Computed values

An O atom (bonded to 1 Ga and 3 Zn; 2.91 Å from the defect) at interstitial H (charge -1; as a hydroxyl; nearest metals Zn at 2.2 Å, Ga at 2.2 Å, Ga at 2.6 Å, Zn at 2.8 Å and In at 3.1 Å) in InGaZnO$_4$ (amorphous) was studied in r2SCAN (remark: not checked against measurements; a learned potential made the glass; metals trap two of the electrons, and in HSE06 such forms are almost never as stable as charge +1; includes a lasting rearrangement of the glass; without the cell's charged background, about 0.2 eV higher per unit of positive charge; with the core hole its sign may differ), where its initial-state contribution to the O 1s binding energy shift from the average over O atoms in the defect-free film equals 0.32 eV and its initial-state O 1s core-level binding energy shift relative to the same atom in the defect-free structure equals 0.06 eV.